Calculated properties

Formula; Space group; Method; Result
HfNb; P4/nmm, #129; r2SCAN; "N(E_F) with SOC 1.38 per eV per atom; cohesive energy per atom with spin-orbit coupling (SOC) 6.14 eV/atom"
CaHf4Se8; R-3m, #166; r²SCAN+rVV10; "L* 64; CIE 1976 a* coordinate -9; CIELAB yellow-blue coordinate b* -4; chroma C* 10"
Ba3Cu3Ga8; Immm; r2SCAN; "Cu–Ga nearest-neighbor distance 2.45 Å; Ba–Cu nearest-neighbor distance 3.32 Å; Ba–Ba nearest-neighbor distance 3.63 Å"
ScNi2Cu; I4/mmm, #139; r2SCAN; "scandium electric field gradient (V_zz) -0.69 ×10²¹ V/m²; Sc quadrupolar asymmetry parameter η_Q 0.00; Sc quadrupolar coupling magnitude 3.65 MHz; maximum scandium nuclear quadrupole resonance (NQR) frequency 0.781 MHz; nickel electric field gradient (V_zz) 4.22 ×10²¹ V/m²; Ni quadrupolar asymmetry parameter η_Q 0.00"
YRhSi; P4/nmm, #129; r2SCAN; "L* 75; CIE 1976 a* coordinate 0.00; CIELAB yellow-blue coordinate b* 4; chroma C* 4"
Sr2MgCu4Zn3; P-4m2, #115; r2SCAN; "imaginary part of the interband dielectric function at 0.5 eV 77; imaginary part of the interband dielectric function at 0.75 eV 49; imaginary part of the interband dielectric function at 1 eV 39; imaginary part of the interband dielectric function at 1.25 eV 31; imaginary part of the interband dielectric function at 1.5 eV 20; imaginary part of the interband dielectric function at 2 eV 8.9"
C32H26N2O4; P-1, #2; r²SCAN+rVV10; "nitrogen electric field gradient (V_zz) -6.26 ×10²¹ V/m²; N quadrupolar asymmetry parameter η_Q 0.03; N quadrupolar coupling magnitude 3.09 MHz; maximum nitrogen nuclear quadrupole resonance (NQR) frequency 2.34 MHz"
BiZnO3; P-1; r2SCAN; "first-order pressure coefficient of the electronic gap -15.6 meV/GPa; calculated ∂E_g/∂(ln V) 1.47 eV; calculated rate of change of the minimum vertical gap with the natural logarithm of volume 0.85 eV; bulk modulus 94.6 GPa"
Nb3Ni3Rh2; Pmmm, #47; r2SCAN; "rhodium electric field gradient (V_zz) -5.28 ×10²¹ V/m²; Rh quadrupolar asymmetry parameter η_Q 0.48"
BaAu(HF2)F4; P-1, #2; r2SCAN; "m*_DOS (electrons) 8.9 mₑ; electron effective density of states (Nc) at 300 K 6.6e+20 cm⁻³; gap to the next-higher conduction band 3.11 eV; hole mass 9.3 mₑ; density of states effective mass of holes 14 mₑ; effective density of states in the valence band at 300 K 1.4e+21 cm⁻³"
YMg14Ti; Pm, #6; r2SCAN; "Y 4d partial density of states at the Fermi level per eV per Y atom 1.10; Ti 3d partial density of states at the Fermi level per eV per Ti atom 1.08"
Mg4Pt2Zn; R-3m, #166; r2SCAN; "hyperbolic window width 0.00 eV; mean interband ε″ (800–2500 nm) 43"
Y4Mn7Ge6; Im-3m, #229; r2SCAN; "single-crystal elastic constant C11 148 GPa; single-crystal elastic constant C12 48.6 GPa; single-crystal elastic constant C44 65.8 GPa"
Na2(NH3)2B12H12; P-3m1, #164; r²SCAN+rVV10; "B/G 2.84; longitudinal speed of sound 4.58 km s⁻¹; v_t 2.24 km s⁻¹; mean acoustic wave velocity 2.52 km s⁻¹; θ_Debye 359 K; κ_ph,min 1.2 W/(m K)"
Ca2Rh4GaSn3; P-4m2, #115; r2SCAN; "hyperbolic window width 0.00 eV; mean interband ε″ (800–2500 nm) 41"
InNpBr4; C2/c, #15; r²SCAN+rVV10; "Np–Br nearest-neighbor distance 2.83 Å; In–Br nearest-neighbor distance 3.19 Å"
MnAl6Si2; P-62m, #189; r2SCAN; "Mn–Al nearest-neighbor distance 2.47 Å; Al–Si nearest-neighbor distance 2.54 Å"
Sc2AlVO6; R3, #146; r²SCAN+U; net magnetic moment μ 0.0 μ_B/atom
BaPdIn2; Cmcm, #63; r2SCAN; "shear modulus G 21.5 GPa; Young's modulus E 55.6 GPa; Poisson's ratio σ 0.29; ρ 7.19 g/cc; bulk modulus 40.8 GPa; Ranganathan–Ostoja-Starzewski anisotropy index 0.99"
LiTlHgS2; C2/m, #12; HSE06; calculated VBM–CBM gap 1.7 eV
CaMgZnGa2; I-4m2, #119; r2SCAN; "gallium electric field gradient (V_zz) -2.31 ×10²¹ V/m²; Ga quadrupolar asymmetry parameter η_Q 0.94; Ga quadrupolar coupling magnitude 9.56 MHz; maximum gallium nuclear quadrupole resonance (NQR) frequency 5.44 MHz"
HfTi8; I4/mmm; r2SCAN; "Hf 5d partial density of states at the Fermi level per eV per Hf atom 1.11; Ti 3d partial density of states at the Fermi level per eV per Ti atom 1.35"
Pd21Ge8; I41/a; r2SCAN; mean atomic volume 15 Å^3/atom
Sc2TiCo2; C2/c, #15; r2SCAN; formation energy -0.2 eV/atom
Rb2BiF7; C2/c, #15; r2SCAN; electron effective mass m* 1.40 mₑ
Co2MnSe4; C2/m; HSE06; calculated E_g (one spin channel) 1.81 eV
Li2In2GeSe6; Cc; r²SCAN+rVV10; "mean Bader charge on lithium atoms 0.90 e; mean Bader charge on indium atoms 1.16 e; mean Bader charge on germanium atoms 1.05 e; mean Bader charge on selenium atoms -0.86 e"
Ba2NiBiN; P4/mmm; r²SCAN+rVV10; mean atomic volume 26 Å^3/atom
Li8Pb3; R-3m, #166; r2SCAN; "optical dielectric constant (real part, 633 nm) -2.1; imaginary part of the dielectric function at 633 nm 10"
MnIr2Ga4; R-3m, #166; r2SCAN; "free-carrier plasma energy without interband screening 5.24 eV; minimum unscreened ħω_p over polarizations 3.13 eV; lowest plasmon frequency 19.25 eV; localized surface plasmon resonance quality factor −ε_1/ε_2 at 633 nm 0.30; fraction of incident sunlight absorbed by an opaque specimen 42 %; luminous transmittance of a 10 nm thick film 33 %"
RbK3Au2As2; Pm, #6; r²SCAN+rVV10; valence-band separation E_v1 − E_v2 0.56 eV
BaMg4In2; P42/mnm; r2SCAN; "hyperbolic window width 0.00 eV; mean interband ε″ (800–2500 nm) 50"